DFT results

* Hg5SeTe4 [Cm], (010) surface, 9.1 Å film: r2SCAN (remark: doubtful: the cells may differ in a second way, such as a distortion that only some of them made, so their differences needn't come from the stated change) conduction band minimum below the vacuum level 4.25 eV
* GaBNP, neutral N vacancy in a sheet, 32-atom cell: PBEsol net magnetic moment of the simulation cell (spin only) 1 μB, highest spin magnetic moment among all atomic sites 0.286 μB